With HSE06-D3(BJ) on r2SCAN+rVV10 geometries, we obtain for one xenon atom on suspended defect-free graphene (remark: r2SCAN+rVV10 missed its lab check on the few such cases measured; bonds of the sheet break open; partly strain, at r2SCAN+rVV10's lattice constant) an energy relative to the free gas (at the transition state for passing through) of 20.86 eV and a barrier to pass through the sheet from its physisorption well of 21.06 eV.
Calculations on one H2O molecule on free-standing monolayer h-BN with a triangular nine-atom hole (six B and three N) whose 9 rim atoms each carry one H with rev-vdW-DF2 on r2SCAN+rVV10 geometries (remark: r2SCAN+rVV10 missed its lab check on the few such cases measured; the top lies outside the opening, and another way may avoid it; partly strain, at r2SCAN+rVV10's lattice constant; only a gas that has settled in a well meets a barrier) yield an energy relative to the free gas (at the transition state for passing through) of -0.28 eV.
Calculations on one H2 molecule on free-standing monolayer 1H-WS2 with one S vacancy in the upper face with r2SCAN+rVV10 (remark: r2SCAN+rVV10 missed its lab check on the few such cases measured; one such state, which may not be the lowest) yield an energy relative to the free gas (dissociated and chemisorbed) of -0.31 eV.
Calculations on one Ne atom on free-standing pristine hexagonal bilayer SiO2 with RPBE-D3(0) on r2SCAN+rVV10 geometries (remark: r2SCAN+rVV10 missed its lab check on the few such cases measured; partly strain, at r2SCAN+rVV10's lattice constant) yield an energy relative to the free gas (at the transition state for passing through) of 0.326 eV, a barrier to pass through the sheet from its physisorption well of 0.363 eV and a barrier from its well within the opening to the highest point of its way through of 0.354 eV.
Calculations on one He atom on free-standing monolayer h-BN with a six-atom hole (one ring) whose 6 rim atoms each carry one H with HSE06-D3(BJ) on r2SCAN+rVV10 geometries (remark: r2SCAN+rVV10 missed its lab check on the few such cases measured; partly strain, at r2SCAN+rVV10's lattice constant) yield an energy relative to the free gas (at the transition state for passing through) of 0.51 eV and a barrier to pass through the sheet from its physisorption well of 0.52 eV.
Calculations on one Ne atom on free-standing graphene with a six-atom hole (one ring) whose 6 rim atoms are replaced by O with rev-vdW-DF2 on r2SCAN+rVV10 geometries (remark: r2SCAN+rVV10 missed its lab check on the few such cases measured; partly strain, at r2SCAN+rVV10's lattice constant) yield an energy relative to the free gas (at the transition state for passing through) of 0.031 eV and a barrier to pass through the sheet from its physisorption well of 0.078 eV.
Calculations on one Ne atom on free-standing monolayer h-BN with a four-atom hole (one N and its three neighbours) whose 6 rim atoms are replaced by O with rev-vdW-DF2 on r2SCAN+rVV10 geometries (remark: r2SCAN+rVV10 missed its lab check on the few such cases measured; partly strain, at r2SCAN+rVV10's lattice constant) yield an energy relative to the free gas (at the transition state for passing through) of 0.308 eV and a barrier to pass through the sheet from its physisorption well of 0.349 eV.
With rev-vdW-DF2 on r2SCAN+rVV10 geometries, we obtain for one NH3 molecule on free-standing graphene with a six-atom hole (one ring) (remark: r2SCAN+rVV10 missed its lab check on the few such cases measured; one such state, which may not be the lowest) an energy relative to the free gas (dissociated and chemisorbed) of -8.45 eV.
Calculations on a single Kr atom on freestanding graphene with one N-substituted nanopore (six-carbon ring removed, all 6 rim C atoms replaced) with r2SCAN+rVV10 (remark: r2SCAN+rVV10 missed its lab check on the few such cases measured) yield an energy relative to the free gas (at the transition state for passing through) of 1.15 eV, an adsorption energy (in its physisorption well, negative if bound) of -0.189 eV and a barrier to pass through the sheet from its physisorption well of 1.34 eV.
With rev-vdW-DF2 on r2SCAN+rVV10 geometries, we obtain for a free-standing h-BN monolayer with one N vacancy and one Ar atom on its surface (the relaxed defect's two sides differ, and one is called the upper) (remark: r2SCAN+rVV10 missed its lab check on the few such cases measured; partly strain, at r2SCAN+rVV10's lattice constant) an energy relative to the free gas (at the transition state for passing through) of 8.65 eV and a barrier to pass through the sheet from its physisorption well on the upper side of 8.75 eV.
With r2SCAN+rVV10, we obtain for one Ne atom on free-standing monolayer 1H-MoS2 with one Mo vacancy (remark: r2SCAN+rVV10 missed its lab check on the few such cases measured) an energy relative to the free gas (at the transition state for passing through) of 2.37 eV, an adsorption energy (in its physisorption well, negative if bound) of -0.053 eV, an energy relative to the free gas (in its well within the opening) of 1.62 eV, a barrier to pass through the sheet from its physisorption well of 2.43 eV and a barrier from its well within the opening to the highest point of its way through of 0.75 eV.
Calculations on one He atom on free-standing graphene with a six-atom hole (one ring) with r2SCAN+rVV10 (remark: r2SCAN+rVV10 missed its lab check on the few such cases measured) yield an energy relative to the free gas (at the transition state for passing through) of 0.11 eV, an adsorption energy (in its physisorption well, negative if bound) of -0.010 eV and a barrier to pass through the sheet from its physisorption well of 0.121 eV.
Calculations on one H2O molecule on free-standing monolayer 1H-MoS2 with two S vacancies, one in each face and as close as they can be with rev-vdW-DF2 on r2SCAN+rVV10 geometries (remark: r2SCAN+rVV10 missed its lab check on the few such cases measured; one such state, which may not be the lowest) yield an energy relative to the free gas (dissociated and chemisorbed) of -1.60 eV.
With rev-vdW-DF2 on r2SCAN+rVV10 geometries, we obtain for one He atom on free-standing pristine monolayer InSe (remark: r2SCAN+rVV10 missed its lab check on the few such cases measured; partly strain, at r2SCAN+rVV10's lattice constant) an energy relative to the free gas (at the transition state for passing through) of 1.35 eV, a barrier to pass through the sheet from its physisorption well of 1.36 eV and a barrier from its well within the opening to the highest point of its way through of 0.78 eV.
Calculations on one He atom on free-standing pristine monolayer 1T-HfS2 with rev-vdW-DF2 on r2SCAN+rVV10 geometries (remark: r2SCAN+rVV10 missed its lab check on the few such cases measured; bonds of the sheet break open; partly strain, at r2SCAN+rVV10's lattice constant) yield an energy relative to the free gas (at the transition state for passing through) of 3.31 eV and a barrier to pass through the sheet from its physisorption well of 3.33 eV.
With HSE06-D3(BJ) on r2SCAN+rVV10 geometries, we obtain for one Ar atom on free-standing monolayer 1H-WS2 with two S vacancies, one in each face and as close as they can be (remark: r2SCAN+rVV10 missed its lab check on the few such cases measured; bonds of the sheet break open; new bonds form within the sheet; an electronic state is unsure; partly strain, at r2SCAN+rVV10's lattice constant) an energy relative to the free gas (at the transition state for passing through) of 7.39 eV and a barrier to pass through the sheet from its physisorption well of 7.58 eV.